crystal; system; method; remark; minimum harmonic wavenumber among the band's modes [cm⁻¹]; max. harmonic freq. in the band [cm⁻¹]; ω_harm for an E-field along the surface normal [cm⁻¹]; infrared absorption wavenumber (harmonic approx., in-plane field) [cm⁻¹]
β-Si3N4(0001) with 6.0 NH2/nm² and 6.0 NH/nm²; "band of the rock of NH2 bonded to Si (mixed with the Si-N stretch of NH2 bonded to Si; motion of the slab's own bonds; the higher in wavenumber of 2 such; 5 modes per cell) at the reacting site before the step N-MoF5* + NH3 → N-MoF4(NH2)* + HF (earlier: MoF6 binds at N-H and loses F as HF; one surface proton had also moved), simulation cell of 1.5 nm²"; r2SCAN+rVV10; such values missed their lab check in r2SCAN+rVV10; 848; 913; 894; 868
a-InGaZnO4 terminated by OH at an areal density of 6.9 nm⁻²; band of the antisymmetric deformation of CH3 bonded to C (6 modes per cell) at the reacting site before the step O-SiH2(NHtBu)* + H2O → O-SiH2(OH)* + tBuNH2 (earlier: SiH2(NHtBu)2 binds at O-H and loses NHtBu as tBuNH2), simulation cell of 1.2 nm²; r2SCAN+rVV10; "such values missed their lab check in r2SCAN+rVV10; one small patch, and a learned potential made the glass"; 1461; 1505; 1499; 1485